First-principles data

Calculations on gaseous TiEt4 (name: tetraethyltitanium) with binary-encounter-Bethe (BEB) theory on G0W0 levels//ωB97X-D3(BJ) (remark: not checked against measurements) yield a total EI cross section (70 eV) of 30.1 Å², a total EI cross section (100 eV) of 29.0 Å², a total EI cross section (200 eV) of 22.7 Å², a total EI cross section (500 eV) of 13.2 Å² and a total EI cross section (1000 eV) of 7.94 Å². With binary-encounter-Bethe (BEB) theory on G0W0 levels//ωB97X-D3(BJ), we obtain for gaseous SnH2Br (name: bromodihydridotin) (remark: not checked against measurements) a total EI cross section (70 eV) of 9.59 Å², a total EI cross section (100 eV) of 8.73 Å², a total EI cross section (200 eV) of 6.30 Å², a total EI cross section (500 eV) of 3.43 Å² and a total EI cross section (1000 eV) of 2.02 Å². Calculations on gaseous Si(SH)4 (name: tetrakis(sulfanyl)silane) with binary-encounter-Bethe (BEB) theory on G0W0 levels//ωB97X-D3(BJ) (remark: not checked against measurements) yield a total EI cross section (70 eV) of 19.9 Å², a total EI cross section (100 eV) of 18.5 Å², a total EI cross section (200 eV) of 13.7 Å², a total EI cross section (500 eV) of 7.58 Å² and a total EI cross section (1000 eV) of 4.48 Å². With binary-encounter-Bethe (BEB) theory on G0W0 levels//ωB97X-D3(BJ), we obtain for gaseous PH2(vinyl) (name: vinylphosphine) (remark: not checked against measurements) a total EI cross section (70 eV) of 9.76 Å², a total EI cross section (100 eV) of 9.24 Å², a total EI cross section (200 eV) of 7.03 Å², a total EI cross section (500 eV) of 3.99 Å² and a total EI cross section (1000 eV) of 2.39 Å². Calculations on gaseous ZnCl(dmae) (name: chloro(2-dimethylaminoethoxo)zinc) with binary-encounter-Bethe (BEB) theory on G0W0 levels//ωB97X-D3(BJ) (remark: not checked against measurements) yield a total EI cross section (70 eV) of 20.4 Å², a total EI cross section (100 eV) of 20.4 Å², a total EI cross section (200 eV) of 17.1 Å², a total EI cross section (500 eV) of 10.6 Å² and a total EI cross section (1000 eV) of 6.65 Å². Calculations on gaseous cod (name: 1,5-cyclooctadiene) with binary-encounter-Bethe (BEB) theory on G0W0 levels//ωB97X-D3(BJ) (remark: not checked against measurements) yield a total EI cross section (70 eV) of 21.3 Å², a total EI cross section (100 eV) of 20.6 Å², a total EI cross section (200 eV) of 16.1 Å², a total EI cross section (500 eV) of 9.37 Å² and a total EI cross section (1000 eV) of 5.65 Å². With binary-encounter-Bethe (BEB) theory on G0W0 levels//ωB97X-D3(BJ), we obtain for gaseous BMeF (name: fluoro(methyl)boron) (remark: not checked against measurements) a total EI cross section (70 eV) of 5.98 Å², a total EI cross section (100 eV) of 5.97 Å², a total EI cross section (200 eV) of 4.92 Å², a total EI cross section (500 eV) of 3.00 Å² and a total EI cross section (1000 eV) of 1.85 Å². Calculations on gaseous MnH(CO)4 (name: tetracarbonylhydridomanganese) with binary-encounter-Bethe (BEB) theory on G0W0 levels//ωB97X-D3(BJ) (remark: not checked against measurements) yield a total EI cross section (70 eV) of 15.9 Å², a total EI cross section (100 eV) of 16.4 Å², a total EI cross section (200 eV) of 14.2 Å², a total EI cross section (500 eV) of 9.05 Å² and a total EI cross section (1000 eV) of 5.68 Å².